Compound & Symmetry & Case & Functional & Remark & Result \\
\hline
Al$_{8}$Fe$_{4}$Ca & #42 & - & PBE & - & volume 15 Å³ per atom \\
ordered Bi$_{2}$Se$_{1.5}$Te$_{1.5}$ & #6 & biaxially strained by +1.5% in the (001) plane & PBE+D3(BJ) & - & volume 31 Å³ per atom \\
Lu$_{3}$AsSe$_{3}$ & #160 & - & PET-OMat-S (machine-learned potential) & - & volume 24 Å³ per atom \\
ordered Sn$_{0.5}$Ge$_{0.5}$ & #119 & - & PBEsol & - & volume 29 Å³ per atom \\
cubic calcium ruthenium trioxide & - & using the SrRuO$_{3}$ cell parameters & PBEsol & - & density of states within about 0.2 eV of the Fermi level 0.477 states/eV per atom; spin polarisation near the Fermi level 2.78 %; largest spin moment on one atom 1.280 μB \\
ordered MnS$_{0.5}$Se$_{0.5}$ & #156 & biaxially strained by +1.6% in the (10$\bar{1}$0) plane & PBEsol & not the ground state & net moment 2.5 μB per atom \\
NbW2Si6 & C222 & +3% uniaxial strain along [100] & PBEsol & - & density of states within about 0.2 eV of the Fermi level 0.248 states/eV per atom; energy relative to the unstrained cell 13.47 meV/atom; uniaxial stress, positive in tension 10.23 GPa \\
LuAgO$_{2}$ & #141 & - & r2SCAN & - & energy of formation -2.4 eV per atom \\
RhRu$_{11}$ & #25 & - & SevenNet-0 (machine-learned potential) & - & lowest optical phonon at the zone centre (negative if imaginary) -107.2 cm⁻¹ \\
InGa3S4 & P3m1 & +3% uniaxial strain along [1-100], other dimensions held & HSE06@PBE & - & calculated band gap 1.7 eV \\
Cs2AgSbCl6 double perovskite & Fm-3m & +1% biaxial strain in the (110) plane & LDA & doubtful & mean electron mass 0.34 electron masses \\
ordered In$_{0.75}$Ga$_{0.25}$ & #65 & biaxially strained by -4.5% in the (100) plane & PBEsol & - & density of states within about 0.2 eV of the Fermi level 0.446 states/eV per atom; mean Fermi velocity 11.10 10⁵ m/s; mean in-plane stress, positive in tension -1.823 GPa \\
CuAu-ordered Ga$_{0.5}$Al$_{0.5}$N & #115 & - & GW (G₀W₀@PBE) & - & calculated band gap 4.3 eV \\
Ni$_{2}$NbHf & #123 & - & PBE & - & volume 15 Å³ per atom \\
MoHfN$_{2}$ & #174 & - & WC & - & volume 12 Å³ per atom \\
Sc$_{2}$CdS$_{4}$ & #82 & - & PBE & - & hole mass (harmonic mean over directions) 2.466 m_e; shear modulus (Hill average) 9.23 GPa; Young's modulus (Hill average) 24.45 GPa; elastic constant C11 28.78 GPa; elastic constant C12 19.41 GPa \\
CsP$_{4}$F$_{13}$ & #82 & -1.5% axial strain in the [001] direction & PBE & - & lattice constant a 9.993 Å; lattice constant c 6.785 Å; density 2.469 g/cm³; mean distance to the nearest neighbour 1.756 Å; shortest distance from P to its first shell of neighbours 1.610 Å; longest distance from P to its first shell of neighbours 1.647 Å \\
Fe$_{3}$CoB$_{4}$ & #6 & biaxially strained by -3.6% in the (010) plane & PBEsol & - & calculated band gap 0.0 eV \\
Zn$_{3}$Be$_{3}$S$_{4}$Se$_{2}$ & #8 & uniaxial ε_[001] = +1%, ε$_{⊥}$ = 0 & PET-OMAD-S (machine-learned potential) & - & energy relative to the unstrained cell 0.813 meV/atom; uniaxial stress, positive in tension 1.464 GPa \\
ZrTi2CrC4 & C2/m & - & LDA & doubtful: it includes the strain energy of another functional's geometry & energy of formation -0.6 eV per atom \\
Zn$_{2}$Mg$_{2}$STe$_{3}$ & #25 & - & PET-OMat-S (machine-learned potential) & - & bulk modulus 41 GPa \\
ZrHf$_{2}$SSe$_{5}$ & #156 & - & LDA & - & energy of formation -1.4 eV per atom \\
HgCd$_{2}$SeTe$_{2}$ & #156 & - & PBEsol & - & calculated band gap 0.0 eV \\
KBiHf2O6 & Amm2 & - & MACE-MPA-0 (machine-learned potential) & without LO-TO splitting & top optical phonon 751 cm⁻¹ \\